Computed values

Tl3SbCl6 (Fm-3m), P = 3 GPa by HSE06@PBE → calculated Eg^dir 1.226 eV